DFT results

crystal, symmetry, case, method, remark, result
TaTiW2, P4/mmm, -, GGA-PBEsol, -, volume 16.1 Å^3/atom
ordered Sr0.5Ca0.5Se2, C2/m, -, r2SCAN meta-GGA, -, DOS near E_F (about ±0.2 eV) 0.426 states/eV per atom; modulus of rigidity (Hill average) 13.66 GPa; Young's modulus (Voigt–Reuss–Hill average) 37.33 GPa; Voigt-Reuss-Hill Poisson ratio ν_VRH 0.367; isotropic aggregate V_P 3.876 km s⁻¹; transverse acoustic velocity v_T in polycrystalline form 1.778 km s⁻¹
kyanite (Al2SiO5), -, "+3% [010] uniaxial strain, lateral dimensions fixed", HSE06 hybrid DFT, doubtful: two programs disagree under PBEsol, energy relative to the unstrained structure 8.870 meV atom⁻¹
TiMnRhGe, F-43m, -, BLYP, -, lowest ω_opt(Γ) (< 0 if imaginary) 166.5 cm-1
K2Ge2F4ICl, Pm, -, mTASK, -, theoretical band gap E_g 4.54 eV
CsCl-type cobalt monosilicide, Pm-3m, uniaxially strained by +0.8% along [001], PBEsol+DMFT, -, maximum long-time d-shell magnetic moment in the paramagnetic phase 0.268 μ_B; highest instantaneous on-site magnetic moment of the d electrons 1.316 μ_B; mass enhancement factor 1.468
SnNi, C2/m, -, optB86b-vdW, -, DOS near E_F (about ±0.2 eV) 0.361 states/eV per atom
Al5GaInP7, R3m, -, GGA-PBEsol, -, lowest ω_opt(Γ) (< 0 if imaginary) 40.54 cm-1; mean electronic dielectric constant ε_∞ 8.952; direction-averaged n(0) 2.992
Ga2Co4Y2La, C2/m, uniaxially strained by +0.75% along [001], PBEsol+DMFT, -, maximum long-time d-shell magnetic moment in the paramagnetic phase 0.430 μ_B; highest instantaneous on-site magnetic moment of the d electrons 1.502 μ_B; mass enhancement factor 1.548
MgCaSr2Cl8, Cmmm, -, mBJ, -, theoretical band gap E_g 6.57 eV
Au5InS4, P-1, on the lattice of Au5BiS4, HSE06 hybrid DFT, -, theoretical minimum direct energy gap 0.923 eV
β-ZnCePO, -, -, PBEsol+SOC, -, magnetic moment 0.24 μB/atom
SnBi2CaO6, P-6m2, -, r2SCAN meta-GGA, -, formation energy from the elements -1.67 eV atom⁻¹
Ag3Mg2Ba, P4/mmm, -, GGA-PBEsol, -, bulk modulus K 49 GPa
Rb2AsGeH, P21/m, -, DFT-LDA, -, theoretical minimum direct energy gap 0.167 eV
CdHf2Mo, P4/mmm, -, r2SCAN meta-GGA, -, formation energy from the elements -0.13 eV atom⁻¹
2H-YCuO2, P63/mmc, -3% biaxial strain in the (0001) plane, r2SCAN meta-GGA, -, median optical excitation energy 6.944 eV; energy relative to the unstrained structure 18.61 meV atom⁻¹; mean in-plane normal stress in the tension-positive convention -6.487 GPa
Mg2CaGe2, I4/mmm, -, PET-OMat-S (machine-learned potential), -, bulk modulus K 46 GPa
Y5SiS4, I4/m, -, HSE06 hybrid DFT, -, formation energy from the elements -2.01 eV atom⁻¹
Nb3Ta4, P6/mmm, -, HSE06 hybrid DFT, -, formation energy from the elements 0.09 eV atom⁻¹
PtSn2VS8, P-3m1, FM state, r2SCAN+rVV10, -, cell parameter a 3.557 Å; c-axis lattice parameter 22.70 Å; density ρ 4.942 g/cm^3; mean nearest-neighbour (NN) spacing 2.477 Å
OsSc2LiO6, P21/c, -, SevenNet-0 (machine-learned potential), without LO-TO splitting, highest optical phonon frequency at Γ 661 cm-1
In3GaBP5, R3m, -, PET-OMat-S (machine-learned potential), -, elastic tensor component C44 32.24 GPa; Voigt-Reuss-Hill Poisson ratio ν_VRH 0.305; Vickers hardness H_V from an empirical formula 4.539 GPa; isotropic aggregate V_P 4.980 km s⁻¹; transverse acoustic velocity v_T in polycrystalline form 2.638 km s⁻¹; elastic-constant Debye temperature T_D 311.9 K
ordered MoS0.75Se0.25Te, P3m1, +1.5% biaxial strain parallel to (0001), rev-vdW-DF2, -, out-of-plane strain normal to (0001) -0.746 %